DFT results

Calculations on AlFe₅Si₄ (P4/mmm) with BEEF-vdW (remark: doubtful: it includes the strain energy of another functional's geometry) yield a ΔHf of -0.46 eV per atom.
With vdW-DF-C09, we obtain for PSc₂Te₂ (R3̄m) (remark: doubtful: it includes the strain energy of another functional's geometry) a ΔHf of -1.21 eV per atom.
Calculations on Al₂As₈GaIn₅ (Amm2) with DFT-HSE06 yield a ΔHf of -0.42 eV per atom.
Calculations on Ag₆Al₆MoTi₂W (Fmmm) with PET-OMAD-S (machine-learned potential) yield a ΔHf of 0.12 eV per atom.
With DFT-PBEsol, we obtain for Pt6Ni5Si (Cmmm) a ΔHf of -0.23 eV per atom.
Calculations on GeP₆Si₂Zn₃ (C2) with r2SCAN-L (remark: doubtful: it includes the strain energy of another functional's geometry) yield a ΔHf of -0.30 eV per atom.
With DFT-r2SCAN, we obtain for Mg₃S₂Se (Cm) a ΔHf of -1.59 eV per atom.
With DFT (LDA), we obtain for IrK₂O₄ (C2/m) (remark: doubtful: it includes the strain energy of another functional's geometry) a ΔHf of -1.53 eV per atom.